* non-crystalline SiO2 carrying 4.1 Si-CH3 terminations per nm² of surface, O atom (in OH; bonded to H, and to C of the surface; accepting an H bond from O, donating an H bond to O) of reacted H2O2 (split into OH (on Si) and CH4O (with CH3 from the slab, with no bond to the surface)), areal coverage of 0.69 per square nanometer: PBEsol ΔSCF on r2SCAN+rVV10 geometries (remark: its lab check passed, but had no case like this; one small patch, and a learned potential made the glass; other products may be lower) O 1s core-level binding energy (CLBE, from the surface's pre-adsorption vacuum level, aligned to one measured peak) 538.18 eV, O 1s core-level shift with respect to the substrate line 0.88 eV